formula  space group  case  method  remark  result
gaseous AlH2(NH2)  -  name: amidodihydridoaluminium  binary-encounter-Bethe (BEB) theory on G0W0 levels//ωB97X-D3(BJ)  not checked against measurements  electron-impact ionization rate constant (Maxwellian EEDF, Te = 2 eV) 1.9e-16 m³/s; electron-impact ionization rate constant (Maxwellian EEDF, Te = 3 eV) 1.6e-15 m³/s; electron-impact ionization rate constant (Maxwellian EEDF, Te = 5 eV) 1.1e-14 m³/s; electron-impact ionization rate constant (Maxwellian EEDF, Te = 10 eV) 5.2e-14 m³/s
gas-phase ligand exchange between PtH3F3 and BH3 to form PtH4F2 and BH2F  -  -  ωB97M-V//ωB97X-D3(BJ)  not checked against measurements; a species has a lower, rearranged form; strong spin-orbit coupling is left out; a species is a high-lying triplet, not what would really form  reaction enthalpy ΔHr (298 K) -251.0 kJ/mol; ΔG of reaction at 100 °C and 1 bar -257.8 kJ/mol; ΔG of reaction at 200 °C and 1 bar -259.5 kJ/mol; ΔG of reaction at 300 °C and 1 bar -261.2 kJ/mol; ΔG of reaction at 400 °C and 1 bar -262.9 kJ/mol
AlN(10-10) passivated with one NH2 group on every outermost Al and one H atom on every outermost N  -  band of the symmetric Si-C stretch of CH3 bonded to Si (the higher in wavenumber of 2 such; one mode per cell) at the reacting site after the step N-H* + SiMe3(NMe2) → N-SiMe3* + HNMe2, in-plane cell area of 0.9 nm²  r²SCAN+rVV10  the product may have lower forms; less sure, as it couples to atoms that were held  contrib. of named motion to band 28 %
rutile tin dioxide  -  Zn atom occupying a Sn lattice site, spin state with total moment 3 μB for defect charge +1 and 2 μB for defect charge 0  HISS  the same atoms are lower as another defect; such values missed their lab check  FWHM at 0 K of the luminescence from electron capture by a centre of charge +1 0.52 eV
otherwise clean Si(111)-2×2 with adatoms  -  reaction I* + H* → HI(g) (recombinative desorption) at an adatom and the nearest rest atom (Si-I and Si-H), 1.54 nm² cell  HSE06-D3(BJ)//r²SCAN+rVV10  r2SCAN+rVV10 missed its lab check on barriers; no saddle was found  ΔE‡ 2.86 eV
O/ZrN(100) with 19.1 O atoms nm⁻² adsorbed on the originally clean surface  -  removal of one surface atom as Zr(g), surface area of 0.84 nm² per cell  r²SCAN+rVV10  not checked against measurements; a rebuilt layer, which a real surface needn't reach; an upper bound; the slab may be too thin  lowest-energy removal cost among the sites examined, any ligands taken off the surface 13.87 eV
monoclinic hafnium oxide  P21/c  Ti atom occupying a Hf lattice site neighboring a Zr atom occupying a Hf lattice site, charge -1, spin 1/2, about C1 symmetry, nucleus: Hf with 7 O at 2.04 to 2.29 Å, 3.22 Å from the atom with the most spin  DD-PBE0 on HSE06 geometries  hardly checked against measurements for such a metal; the isotropic part lacks core polarization  ¹⁷⁷Hf isotropic hyperfine parameter a_iso 3.81 MHz; axial part (A∥ − A_iso)/2 of the ¹⁷⁷Hf hyperfine tensor 0.18 MHz
m-zirconia  -  Mo atom occupying a Zr lattice site, charge 0, spin 1, about C1 symmetry, nucleus: O with 3 Zr at 2.17 to 2.27 Å, 1 Mo at 2.20 Å and 1 O at 2.50 Å, 2.2 Å from the atom with the most spin  HSE06  -  Fermi contact hyperfine coupling a_iso of ¹⁷O 1.34 MHz; ¹⁷O anisotropic HFCC A_aniso (A∥ = A_iso + 2A_aniso) 1.98 MHz; nuclear quadrupole coupling constant of ¹⁷O -1.75 MHz; EFG asymmetry parameter η 0.40; ∫(ρ↑ − ρ↓) dV over the atom's Voronoi cell 0.021 electrons; net p-electron spin within the atom's projector augmented-wave sphere -0.001 electrons
SiCl4* → SiCl3* + Cl* elementary reaction on Si-terminated IrSi ((011) facet, axes b < a < c) with an F precoverage of 5.1 per nm²  -  in-plane cell area 1.57 nm²  harmonic transition-state theory on RPBE//rev-vdW-DF2  the barrier may be too high, as the path starts above the reactants' lowest state; the surface itself rearranges; the layer rearranges into a higher form than its reference, and a lower one may exist; may be too fast, as any rise to the separated fragments isn't counted; the reactant is unbound in this method, so this means little  decadic logarithm of the forward rate coefficient in s⁻¹ at 200 °C -14.8; decadic logarithm of the forward rate coefficient in s⁻¹ at 300 °C -10.1; decadic logarithm of the forward rate coefficient in s⁻¹ at 400 °C -6.8
fluorinated m-HfO2(-111) with 18.3 F/nm²  -  reaction Hf* + 4 F* + 2 HBr(g) → Hf vacancy + HfF2Br2(g) + 2 HF(g) at a top Hf atom (originally bonded to 6 F; already out on the surface, 6.3 Å from its lattice site), rebuilt surface structure, A_cell = 1.31 nm²  rev-vdW-DF2//r²SCAN+rVV10  r2SCAN+rVV10 missed its lab check on which materials etch; the surface has many rebuilt forms, and lower ones may exist; the surface is metastable, as it has a lower form  overall reaction energy per atom removed 2.46 eV
clean β-Ga2O3(010) surface  -  surface Ga atom (bonded to 3 O, and to C of the adsorbate; 0.2 Å below the adsorbate-free surface's top heavy atom) beside reacted hexafluorobutadiene (split into F (on Ga) and C4F5 (on Ga and O)), coverage 0.73 × 10¹⁴ cm⁻²  r²SCAN ΔSCF on r²SCAN+rVV10 geometries  its lab check passed, but had no case like this; the surface is metastable, as it has a lower form; its calibration, in a metal, may not carry over; other products may be lower  Ga 2p3/2 binding energy (referenced to the vacuum level of the adsorbate-free surface, calibrated to one measured line) 1122.78 eV
gaseous MgCp(vinyl)  -  name: (cyclopentadienyl)(vinyl)magnesium  r²SCAN-D4//ωB97X-D3(BJ)  not checked against measurements  vertical ionization energy 8.39 eV; IP_ad 7.96 eV
amorphous multicomponent oxide with In, Ga and Zn cations in a mole ratio of 4:1:1  -  H atom (neighbours Ga at 1.60 Å (which has 3 O), Zn at 1.84 Å (4 O); nearest O at 2.45 and 2.48 Å) at interstitial H (charge -1; as H on metal; nearest metals Ga at 1.6 Å, Zn at 1.8 Å, In at 2.5 Å, Zn at 2.7 Å and Ga at 3.1 Å)  HSE06 on r²SCAN geometries  such values missed their lab check, which had only other elements; a learned potential made the glass; usually not the lowest form at this charge; includes a lasting rearrangement of the glass  ²H QCC (C_Q) 0.081 MHz; EFG asymmetry parameter η 0.25
substitutional Pd impurity at a lattice site 3.7 Å beneath the (100) surface of Rh  -  -  RPBE on rescaled rev-vdW-DF2 geometries  the same calculation in rev-vdW-DF2 missed its lab check on pure metals  substitutional energy of Pd at the Rh site (μ_Pd and μ_Rh from the pure solids) 0.28 eV
Cu segregant at the Σ3 (111)[1-10] STGB in bcc W  -  one impurity atom per 0.70 nm²  r2SCAN  not checked against measurements  solute segregation energy at the fracture surface, lowest-energy site of both surfaces, relative to a substitutional site in bulk W (negative means attraction to the surface) -1.99 eV
O-precovered Ru(0001) (0.25 ML, hcp sites, 2×2)  -  C atom (bonded to H and 2 C; one of 9 alike) of intact adsorbed Mo(C6H6)2, coverage 0.99 × 10¹⁴ cm⁻²  RPBE ΔSCF on r²SCAN+rVV10 geometries  not checked against measurements; partly dissociated, with a bond stretched by over 18%; at best metastable, as a reacted form is lower; a bond of the surface opens  core-level C 1s binding-energy shift (relative to C bonded to H, 2 C and Mo in gaseous Mo(C6H6)2, after adding the adsorbate-free surface's work function) -0.75 eV
4H-silicon carbide  -  Al atom occupying a Si lattice site neighboring a B atom occupying a Si lattice site, 4H polytype, charge -1, spin 1/2, on the hexagonal site of Si and the quasi-cubic site of Si, about Cs symmetry, nucleus: Si with 4 C at 1.86 to 1.89 Å, 1.86 Å from the atom with the most spin  r²SCAN on HSE06 geometries  the isotropic part lacks core polarization  isotropic hyperfine interaction with the ²⁹Si nucleus 26.3 MHz; anisotropic part b of the silicon-29 hyperfine interaction (where A∥ = a + 2b) 0.56 MHz
(0001) surface of β-Si3N4 covered with NH2 (6.0 nm⁻²) and NH (6.0 nm⁻²)  -  reaction N-SiH(NMe2)2* + N → N-Si(NMe2)2* + NH (hydrogen abstraction by a radical; following N-H* + SiH(NMe2)3 → N-SiH(NMe2)2* + HNMe2; the grafted Si is bonded to one NH of the surface), in-plane supercell area of 1.50 nm²  RPBE//r²SCAN+rVV10  not checked against measurements  transition-state energy above the adsorbed reactants 0.27 eV; TS energy relative to isolated reactants 0.31 eV; transition-state energy relative to the adsorbed products 0.22 eV; overall Ea (max. rise from any state to a later state, incl. desorption) 0.31 eV
OH-terminated amorphous SiO2 (4.1 OH nm⁻²)  -  band of the Si-O stretch of OH bonded to Hf and Si (one mode per cell) at the reacting site after the step (O)2HfCl2* + H2O → (O)2HfCl(OH)* + HCl (earlier: HfCl4 binds at O-H and loses Cl as HCl, then the grafted group loses Cl as HCl to another O-H), in-plane cell area of 1.5 nm²  rev-vdW-DF2  not checked against measurements; one small patch, and a learned potential made the glass; the product may have lower forms  infrared intensity I⊥ (per cell, field perpendicular to the surface plane) 31 km/mol
HBr/a-Al2O3 (coverage 2.7 nm⁻², clean starting surface)  -  surface area of 1.11 nm² per cell  rev-vdW-DF2//r²SCAN+rVV10  a rebuilt layer, which a real surface needn't reach; one patch of a glass that a learned potential made  change in the vacuum level from the unmodified surface, with potentials aligned deep in the slab 0.00 eV
aluminum (Al)  Fm-3m  random distribution of Mg on the Al sublattice, mean over directions with stationary atoms, 25.0 defects for every 100 sites of the host lattice  LDA + Kubo-Greenwood on PBEsol geometries  -  residual resistivity ρ0 8.8 μΩ·cm; residual electrical resistivity normalized by defect concentration 0.35 μΩ cm per % of sites
N vacancy near the interface of SiO2 on Si3N4 (model 2)  -  z = 4.9 Å into a-Si3N4 (z = 0 at interface 2), bonding neighbors: 3 Si  HSE06  one site in one model; the carrier is trapped on other atoms nearby; its rebonding leaves an atom further out short of a bond  total spin moment in charge state +2 1 Bohr magnetons; R_min(Si-Si) across the vacancy (charge +2) 2.94 Å; Hirshfeld spin moment of the Si atom carrying the most spin, charge state +2 0.51 Bohr magnetons
amorphous In-Zn oxide (In:Zn = 5:1)  -  O atom (of a hydroxyl; neighbours In at 2.17 Å (which has 6 O), In at 2.25 Å (6 O), In at 2.25 Å (5 O); H at 0.987 Å; 0.99 Å from the defect) at interstitial H (charge +1; as a hydroxyl; nearest metals In at 2.6 Å, In at 2.7 Å, In at 2.7 Å, In at 2.8 Å and In at 2.8 Å), 1 eV broadening, energy scale calibrated to ZnO's measured peak  r²SCAN with half a core hole  not checked against measurements; a learned potential made the glass  O K-edge XANES peak height (absolute cross section, peak 1 of 2) 0.78 Mb; σ_abs at O K-edge peak 2 of 2 1.46 Mb
wurtzite AlN with Mg on 8.33% of the cation sites and Hf on 8.33% of the cation sites  -  (0001) film at +2% biaxial strain, one quasi-random Al40Mg4Hf4N48 cell, uniform polarization reversal through the layered hexagonal structure  PBEsol  not checked against measurements  activation barrier for ferroelectric switching 162.3 meV per formula unit; ΔE between final and initial polarization states, E_final − E_initial, with dopants kept on their original sites 1.8 meV per formula unit; half of the polarisation reversal 2P_s along the c-axis 111.2 μC/cm²